Calculated properties

Calculations on Ti on Hf's site next to interstitial N in monoclinic HfO2 (P21/c) (charge 0, spin 1/2, about C1 symmetry, nucleus: Hf with 6 O at 2.03 to 2.25 Å and 1 N at 2.24 Å, 2.24 Å from the atom with the most spin) with r2SCAN on HSE06 geometries (remark: hardly checked against measurements for such a metal; this charge is never the stable one; the isotropic part lacks core polarization) yield an isotropic ¹⁷⁷Hf hyperfine coupling a of 15.0 MHz and an axial ¹⁷⁷Hf hyperfine coupling b (A∥ = a + 2b) of 2.10 MHz.

Calculations on Ta replacing Hf in HfZrO4 (Pc, no. 7) (polar orthorhombic phase, Hf and Zr in alternate (001) planes, charge -2, spin 1/2, about C1 symmetry, nucleus: Hf with 7 O at 2.06 to 2.44 Å, 3.13 Å from the atom with the most spin) with PBEsol on HSE06 geometries (remark: hardly checked against measurements for such a metal; this charge is never the stable one; the isotropic part lacks core polarization) yield an isotropic ¹⁷⁷Hf hyperfine coupling a of 28.8 MHz and an axial ¹⁷⁷Hf hyperfine coupling b (A∥ = a + 2b) of 4.24 MHz.